Simulation summary

Compound  Case  Functional  Remark  Result
clean Si(111)-2×2 with adatoms  band of the symmetric Si-H stretch of SiH2 bonded to C and Si (one mode per cell) at the reacting site after the step SiH3CH3(g) → SiH2CH3* + H* (at an adatom and the nearest rest atom (bare Si and bare Si)), cell area 1.5 nm²  DFT (PBEsol)  not checked against measurements; the product may have lower forms; rough, from few k-points  IR intensity per cell summed over both in-plane directions 78 km/mol
Q³ α-cristobalite SiO2(101) surface (4.9 SiOH nm⁻²)  band of the O-H stretch of OH bonded to Ru and Si (one mode per cell) at the reacting site after the step O-H* + RuCp2 → O-Ru(C5H5)* + CpH, cell area 1.6 nm²  rev-vdW-DF2  not checked against measurements; the product may have lower forms  infrared band strength per cell for out-of-plane polarisation 6.4 km/mol
β-phase Si3N4 (0001) surface with areal densities of 6.0 NH2/nm² and 6.0 NH/nm²  band of the wag of NH2 bonded to Hf and Si (mixed with the Si-N stretch of NH2 bonded to Hf and Si; the lower in wavenumber of 2 such; one mode per cell) at the reacting site after the step N-H* + Hf(OMe)4 → N-Hf(OMe)3* + MeOH, cell area 1.5 nm²  rev-vdW-DF2  not checked against measurements; the product may have lower forms  infrared band strength per cell for out-of-plane polarisation 2.6 km/mol
hydroxylated bixbyite In2O3(111), with 3.4 bridging OH per nm²  band of the O-H stretch of weakly hydrogen-bonded OH bonded to three In (the lower in wavenumber of 2 such; one mode per cell) at the reacting site after the step O-H* + HfCl4 → O-HfCl3* + HCl, 1.8 nm² cell  DFT (PBEsol)  not checked against measurements; the product may have lower forms  infrared band strength per cell for out-of-plane polarisation 220 km/mol
AlN(10-10), with one NH2 on each top Al and one H on each top N  band of the Al-N stretch of NH2 bonded to Al (mixed with the rock of NH2 bonded to Al; motion of the slab's own bonds; the higher in wavenumber of 2 such; one mode per cell) at the reacting site before the step N-H* + MoO2Cl2 → N-MoO2Cl* + HCl, 0.9 nm² cell  rev-vdW-DF2  not checked against measurements  infrared band strength per cell for out-of-plane polarisation 2.8 km/mol
hydroxylated monoclinic HfO2(-111), with 2.3 terminal OH and 2.3 bridging OH per nm²  band of the skeletal bend at Hf bonded to F and six O (mixed with the Hf-O stretch of OH bonded to two Hf; skeletal bend at OH bonded to two Hf; the 4th highest in wavenumber of 4 such; one mode per cell) at the reacting site after the step O-H* + WF6 → O-WF5* + HF, 1.3 nm² cell  rev-vdW-DF2  not checked against measurements; the product may have lower forms; less sure, as it couples to atoms that were held  infrared band strength per cell for out-of-plane polarisation 0.1 km/mol
hydroxylated α-Al2O3(0001) (15.3 bridging OH/nm²)  band of the Si-N stretch of N bonded to two C and Si (one mode per cell) at the reacting site after the step O-H* + SiMe2(NMe2)2 → O-SiMe2(NMe2)* + HNMe2, cell area 1.4 nm²  DFT (PBEsol)  not checked against measurements; the product may have lower forms; rough, from few k-points  IR intensity per cell summed over both in-plane directions 1.3 km/mol